| formula | system | theory | remark | thermodynamic charge transition level ε(+2/+1) referenced to the GaN valence band maximum [eV] | thermodynamic charge transition level ε(+1/0) referenced to the GaN valence band maximum [eV] |
|---|---|---|---|---|---|
| N vacancy with added OH near the interface of Si3N4 on the polar faces of GaN | 1.2 Å from the Ga-face GaN (0001) interface (interface 1) into the amorphous Si₃N₄ | HISS | one site in one model; a metastable level in HSE06; the passivant doesn't stay bonded at the defect; the same calculation in HSE06 missed its lab check | 3.17 | 2.41 |